DFT results

compound	functional	gate voltage [V]	capacitance-equivalent thickness [nm]
H|Ge2|CH3 at −2.5% strain with 12×10¹² holes per cm²	Quantum ESPRESSO (PBE, charged gate)	-0.554	1.71
CH3|Si1Ge1|H at −1.5% strain with 18×10¹² electrons per cm²	VASP (PBE, rigid bands)	3.52	1.63
CN|Si1Ge2Si1|NC at −3% strain with 19×10¹² electrons per cm²	our DFT code (LDA, charged gate)	-1.91	1.68